compound; case; method; remark; Ga 2p3/2 CLS relative to the substrate component [eV]
OH-terminated amorphous InGaZnO4 (6.9 OH nm⁻²); "surface Ga atom (bonded to 4 O, and to N of the adsorbate; 2.6 Å below the adsorbate-free surface's top heavy atom) beside intact adsorbed N2H4, coverage 0.86 × 10¹⁴ cm⁻²"; HSE06 ΔSCF on r²SCAN+rVV10 geometries; "its lab check passed, but had no case like this; one small patch, and a learned potential made the glass; the surface is metastable, as it has a lower form"; 0.31